Simulation summary

PaDyO₄ (I4₁/amd) by DFT-r2SCAN (remark: 4f moments left out) -> magnetic moment 0.00 μB per atom
GeAs (germanium arsenide) (C2/m) by DFT-r2SCAN -> magnetic moment 0.00 μB per atom
Ti₂SiN (P6₃/mmc) by r2SCANh -> magnetic moment 0.00 μB per atom
RuAg₈Sb₇S₈ (P1) by r2SCAN+rVV10 (remark: the magnetic order is undecided) -> magnetic moment 0.04 μB per atom
Ag₂SmSi₂ (I4/mmm) by DFT-r2SCAN (remark: 4f moments left out) -> magnetic moment 0.00 μB per atom
Ag2TeS (Cmc21) by DFT-r2SCAN -> magnetic moment 0.00 μB per atom
Fe2Al3 (I4/mmm) by DFT-r2SCAN -> magnetic moment 0.00 μB per atom
Pb16AuTi15O48 (I4mm) by DFT-r2SCAN (remark: the magnetic order is undecided) -> magnetic moment 0.01 μB per atom
ilmenite-type MnZnO₃ by DFT-HSE06 -> magnetic moment 0.60 μB per atom
K2NiF4-type distrontium ruthenate by DFT-PBEsol -> magnetic moment 0.00 μB per atom
Cu₂GeTeS₂ (Imm2) by r2SCANh -> magnetic moment 0.00 μB per atom
cubic perovskite lead hafnate by DFT-r2SCAN -> magnetic moment 0.00 μB per atom
In₂AgZr (P4/mmm) by DFT-r2SCAN -> magnetic moment 0.00 μB per atom
Bi₂CuAs (P4/mmm) by DFT-r2SCAN -> magnetic moment 0.00 μB per atom
Ga₃ZnON₃ (P1) by DFT-r2SCAN -> magnetic moment 0.00 μB per atom
IrAgTe₄ (P2₁/c) by DFT-r2SCAN -> magnetic moment 0.00 μB per atom